r2SCAN gives intermetallic YMnGa in #62 an energy of formation of -0.51 eV per atom. r2SCAN predicts that Li15Pd4 in I-43d has an energy of formation of -0.23 eV per atom. r2SCAN predicts that intermetallic Sc2MgPt4Ga in #166 has an energy of formation of -1.07 eV per atom. r2SCAN gives intermetallic Mg5HfIn6 in #71 an energy of formation of -0.14 eV per atom. r2SCAN predicts that the titanium vanadium gold carbide Ti2VAuC in #123 has an energy of formation of -0.63 eV per atom. r²SCAN+rVV10 gives the thallium strontium zinc bromide TlSrZnBr5 in #15 an energy of formation of -1.48 eV per atom. r²SCAN+U predicts that HfVF6 in Fm-3m has an energy of formation of -3.68 eV per atom. r2SCAN predicts that the gold zirconium oxide AuZr2O2 in #139 has an energy of formation of -2.37 eV per atom. r2SCAN predicts that RaSiN2 in #64 has an energy of formation of -1.26 eV per atom. r²SCAN+U gives the cesium strontium neptunium oxide Cs3Sr2NpO6 in #12 an energy of formation of -2.61 eV per atom. r²SCAN+rVV10 gives HfVAt6 in #162 an energy of formation of -0.69 eV per atom. r2SCAN gives MoCr2Si6 in C222 an energy of formation of -0.29 eV per atom. r2SCAN predicts that intermetallic SrScZn17 in #160 has an energy of formation of -0.19 eV per atom. r²SCAN+rVV10 predicts that Na2PbPaCl8 in P2/m has an energy of formation of -1.99 eV per atom. r2SCAN gives RaPb(SO4)2 in #26 an energy of formation of -1.99 eV per atom. r²SCAN+rVV10 gives C5H9CuNO5 in #2 an energy of formation of -0.57 eV per atom. r2SCAN predicts that the strontium zirconium phosphide SrZrP2 in #160 has an energy of formation of -1.35 eV per atom. r2SCAN predicts that the barium silver silicide Ba8Ag2Si in #8 has an energy of formation of -0.14 eV per atom. r2SCAN predicts that intermetallic HfPd7 in #225 has an energy of formation of -0.44 eV per atom. r²SCAN+rVV10 gives C11H10ClNO3 in P21 an energy of formation of -0.29 eV per atom. r2SCAN gives the calcium aluminum rhodium oxide Ca2AlRhO6 in #14 an energy of formation of -2.44 eV per atom. r²SCAN+U gives the strontium cobalt oxide SrCoO3 in #20 an energy of formation of -1.91 eV per atom. r2SCAN gives the barium magnesium ruthenium oxide BaMg2Ru2O7 in #139 an energy of formation of -2.08 eV per atom. r2SCAN predicts that the copper arsenide Cu4As in #87 has an energy of formation of 0.06 eV per atom.